Ca2Pd3Ge in R-3m by DFT-r2SCAN -> a-axis resistivity at 300 K 18 μΩ·cm, c-axis resistivity at 300 K 9.0 μΩ·cm
MgRuSn4 in I4/mcm, electron carriers by r²SCAN + spin-orbit coupling (remark: The undoped crystal's own electrons and holes change the coefficient by 10 μV/K or more up to 10²¹ per cm³ at 300 K, up to 10²¹ at 600 K and up to 10²¹ at 900 K, and the second set's often at heavier doping and lower temperature too. Those values hang on the overlap, and on giving electrons and holes the same relaxation time. HSE06 gives these bands no gap) -> absolute Seebeck coefficient S(T = 300 K) at doping level N = 1e+18 cm⁻³ -1 μV K⁻¹, absolute Seebeck coefficient S(T = 300 K) at doping level N = 1e+19 cm⁻³ -2 μV K⁻¹, absolute Seebeck coefficient S(T = 300 K) at doping level N = 1e+20 cm⁻³ -6 μV K⁻¹, absolute Seebeck coefficient S(T = 300 K) at doping level N = 1e+21 cm⁻³ -26 μV K⁻¹
La2ReO5 in I4/m by r²SCAN + spin-orbit coupling (remark: The undoped crystal's own electrons and holes change the coefficient by 10 μV/K or more up to 10¹⁹ per cm³ at 900 K, and the second set's often at heavier doping and lower temperature too. Those values hang on the gap, and on giving electrons and holes the same relaxation time. r2SCAN usually makes a gap too narrow. HSE06 gives these bands a gap of 1.98 eV) -> thermopower S (undoped, a direction, 600 K) -550 μV K⁻¹, thermopower S (undoped, a direction, 900 K) -227 μV K⁻¹, Seebeck tensor component S_cc at 600 K without doping 524 μV K⁻¹, Seebeck tensor component S_cc at 900 K without doping 407 μV K⁻¹
ScZr2N3 in Immm by DFT-r2SCAN -> mean atomic volume 12 Å^3/atom
CuAlGeS4 in I-4 by DFT-r2SCAN -> conduction-band Fröhlich electron–phonon coupling constant 0.693, polaron binding energy for electrons 32 meV, electron polaron mass 0.96 m_e, effective longitudinal optical phonon frequency 45 meV
Bi4Ti3O12 in Cc, holes by HSE06 + spin-orbit coupling -> absolute Seebeck coefficient S(T = 900 K) at doping level N = 1e+18 cm⁻³ 789 μV K⁻¹, absolute Seebeck coefficient S(T = 900 K) at doping level N = 1e+19 cm⁻³ 591 μV K⁻¹, absolute Seebeck coefficient S(T = 900 K) at doping level N = 1e+20 cm⁻³ 392 μV K⁻¹, absolute Seebeck coefficient S(T = 900 K) at doping level N = 1e+21 cm⁻³ 193 μV K⁻¹
ZnSnO3 in R-3c, electron carriers by HSE06 + spin-orbit coupling -> absolute Seebeck coefficient S(T = 300 K) at doping level N = 1e+18 cm⁻³ -306 μV K⁻¹, absolute Seebeck coefficient S(T = 300 K) at doping level N = 1e+19 cm⁻³ -130 μV K⁻¹, absolute Seebeck coefficient S(T = 300 K) at doping level N = 1e+20 cm⁻³ -34 μV K⁻¹
ZrCoBi in F-43m by DFT-r2SCAN -> per-axis rms displacement of Zr atoms from equilibrium at 0 K 0.035 Å, per-axis rms displacement of Co atoms from equilibrium at 0 K 0.039 Å, per-axis rms displacement of Bi atoms from equilibrium at 0 K 0.029 Å
double perovskite La2MgPtO6 by DFT-r2SCAN -> wavenumber of the most intense infrared band 402 1/cm, band strength A of the most intense IR absorption 1060 km/mol, sum of infrared (IR) band intensities 7452 km/mol, highest longitudinal-optic (LO) polar mode frequency 676 1/cm
Ba4Hf3O10 in I4/mmm, calculated at 300 K by DFT-r2SCAN -> median mean free path of heat carriers 14 nm, median speed of heat-carrying phonons 2.7 km s⁻¹, median lifetime of the phonons responsible for heat conduction 5.7 ps
AuN2Te in P-1, electron carriers by HSE06 + spin-orbit coupling -> largest ratio of power factor to scattering time at 300 K 24 ×10¹⁰ W/(m K² s), largest ratio of power factor to scattering time at 600 K 51 ×10¹⁰ W/(m K² s), largest ratio of power factor to scattering time at 900 K 69 ×10¹⁰ W/(m K² s)
Al2SnO4F2 in Pnma, calculated at 600 K by DFT-r2SCAN -> phononic part of the thermal conductivity 4.2 W/mK, monoisotopic lattice thermal conductivity 4.2 W/mK, lattice thermal conductivity κ_L for 100 nm grains 3.4 W/mK, phononic thermal diffusivity 1.3 mm²/s, heat capacity at constant volume (C_v) 3.35 MJ/(m³ K), heat-capacity-weighted anharmonic linewidth (% of frequency) 2.7
Bi2Si3O9 in P63/m by DFT-r2SCAN -> wavenumber of the most intense infrared band 957 1/cm, band strength A of the most intense IR absorption 3530 km/mol, sum of infrared (IR) band intensities 12845 km/mol, highest longitudinal-optic (LO) polar mode frequency 1101 1/cm
ZnTiTeO6 in P-31c, electrons by r²SCAN + spin-orbit coupling -> largest ratio of power factor to scattering time at 300 K 8.1 ×10¹⁰ W/(m K² s), largest ratio of power factor to scattering time at 600 K 19 ×10¹⁰ W/(m K² s), largest ratio of power factor to scattering time at 900 K 24 ×10¹⁰ W/(m K² s)
Ca2ScAlS5 in Cmc21 by DFT-r2SCAN -> elastic tensor component C44 30.6 GPa, elastic tensor component C55 35.8 GPa, elastic tensor component C66 36.1 GPa
RbSc(SeO3)2 in P63mc by DFT-r2SCAN -> highest longitudinal-optic (LO) polar mode frequency 918 1/cm
cristobalite-like GeSe2 in I-42d by r²SCAN and r²SCAN+rVV10 -> n (E ⊥ c) 2.605, refractive index for light polarized along the c axis 2.686; vs experiment: GeSe2 (phase not stated): refractive index = 3.32 (at 589 nm, greatest principal value)
Al(IO3)3 in P63, holes by HSE06 + spin-orbit coupling (remark: The holes are so heavy that they may hop rather than move in bands, which the calculation assumes) -> largest ratio of power factor to scattering time at 300 K 6.7 ×10¹⁰ W/(m K² s), largest ratio of power factor to scattering time at 600 K 6.5 ×10¹⁰ W/(m K² s), largest ratio of power factor to scattering time at 900 K 7.9 ×10¹⁰ W/(m K² s)
Sr2Ge3O8 in C2/m, electron carriers by HSE06 + spin-orbit coupling -> absolute Seebeck coefficient S(T = 600 K) at doping level N = 1e+18 cm⁻³ -459 μV K⁻¹, absolute Seebeck coefficient S(T = 600 K) at doping level N = 1e+19 cm⁻³ -265 μV K⁻¹, absolute Seebeck coefficient S(T = 600 K) at doping level N = 1e+20 cm⁻³ -101 μV K⁻¹
Sr4Bi2O in I4mm by HSE06 + spin-orbit coupling -> Seebeck coefficient S of the undoped material at 600 K -53 μV K⁻¹, Seebeck coefficient S of the undoped material at 900 K -33 μV K⁻¹
CdAu2F8 in P4/mcc by DFT-r2SCAN -> highest longitudinal-optic (LO) polar mode frequency 632 1/cm
ABW-type CsAlSiO4, electron carriers by HSE06 + spin-orbit coupling -> absolute Seebeck coefficient S(T = 600 K) at doping level N = 1e+18 cm⁻³ -474 μV K⁻¹, absolute Seebeck coefficient S(T = 600 K) at doping level N = 1e+19 cm⁻³ -279 μV K⁻¹, absolute Seebeck coefficient S(T = 600 K) at doping level N = 1e+20 cm⁻³ -109 μV K⁻¹
Hg2Mo2O7 in P-1, calculated at 600 K by DFT-r2SCAN -> force from third-order IFCs as % of that from second-order IFCs at classical thermal displacements 21, four-phonon share of heat-carrying phonon scattering in per cent 29, percentage contribution of tunneling to thermal conductivity 39
TlTbSe2 in R-3m by r²SCAN+rVV10 and r²SCAN -> conduction-band Fröhlich electron–phonon coupling constant 2.53, polaron binding energy for electrons 51 meV, hole–LO-phonon Fröhlich coupling α_h 1.21, E_b (hole polaron) 24 meV, hole effective mass including the polaron correction 0.33 m_e, effective longitudinal optical phonon frequency 20 meV
Sn3PS4F3 in R3 by DFT-r2SCAN -> ion-clamped dielectric constant 4.35, ionic permittivity 8.64, RI 2.09, refractive index anisotropy (Δn) 0.170, R (below E_g) 0.124, optical polarizability 35.9 Å³ per formula unit
MgPd2PtO6 in Cmmm by r²SCAN + spin-orbit coupling (remark: The undoped crystal's own electrons and holes change the coefficient by 10 μV/K or more up to 10²⁰ per cm³ at 300 K, up to 10²⁰ at 600 K and up to 10²¹ at 900 K, and the second set's often at heavier doping and lower temperature too. Those values hang on the gap, and on giving electrons and holes the same relaxation time. r2SCAN usually makes a gap too narrow. HSE06 gives these bands a gap of 0.32 eV) -> Seebeck tensor component S_cc at 300 K without doping 160 μV K⁻¹, Seebeck tensor component S_cc at 600 K without doping 150 μV K⁻¹, Seebeck tensor component S_cc at 900 K without doping 127 μV K⁻¹
1T-RhTe2 in P-3m1 by r²SCAN+rVV10 -> largest phonon frequency in the Brillouin zone 198 1/cm, phonon band centre 128 1/cm, T_D derived from the average phonon frequency 245 K, largest frequency gap in the phonon band structure 11 1/cm, E_ZPE 23.8 meV/atom, constant-volume specific heat (Cv, 298 K) 0.202 J g⁻¹ K⁻¹
delta′-SrSiO3, calculated at 300 K by DFT-r2SCAN -> 50% thermal conductivity accumulation frequency 55 1/cm, 90% thermal conductivity accumulation frequency 155 1/cm
BaZnCl4 in Pnna by r²SCAN+rVV10 -> largest phonon frequency in the Brillouin zone 318 1/cm, highest longitudinal-optic mode frequency at the Brillouin zone centre 317 1/cm, phonon band centre 146 1/cm, T_D derived from the average phonon frequency 279 K, largest frequency gap in the phonon band structure 69 1/cm, E_ZPE 27.1 meV/atom
BaTiO3 in C2/c by DFT-r2SCAN -> largest phonon frequency in the Brillouin zone 807 1/cm, highest longitudinal-optic mode frequency at the Brillouin zone centre 807 1/cm, phonon band centre 323 1/cm, T_D derived from the average phonon frequency 619 K, largest frequency gap in the phonon band structure 19 1/cm, E_ZPE 60.0 meV/atom
YMgIn in P-62m by DFT-r2SCAN -> vibrational free energy at 50 K 27 meV/atom, vibrational free energy at 100 K 22 meV/atom, vibrational free energy at 200 K 0.0 meV/atom, vibrational free energy at 298 K -32 meV/atom, vibrational free energy at 600 K -177 meV/atom, vibrational free energy at 1000 K -427 meV/atom
Ti4C3O in R-3m by DFT-r2SCAN -> phonon energy at which the cumulative resistivity at 77 K reaches 50% of its total 25 meV